With r2SCAN+rVV10, we obtain for the band of the Si-O stretch of OH bonded to Si (mixed with the motion of the slab's own bonds; bend of OH bonded to Si; the higher in wavenumber of 2 such; 3 modes per cell) at the reacting site after the step La-O-H* + HfCl4 → La-O-HfCl3* + HCl (earlier: LaCp3 binds at O-H and loses Cp as CpH, then H2O replaces the grafted group's Cp with OH, releasing CpH (twice)) on alpha-cristobalite SiO2 (101) surface carrying 4.9 × 10¹⁴ single silanols/cm² (1.6 nm² surface cell) (remark: such values missed their lab check in r2SCAN+rVV10; the product may have lower forms) a lower end of the band's harmonic frequency range of 957 cm⁻¹ and a max. harmonic freq. in the band of 979 cm⁻¹.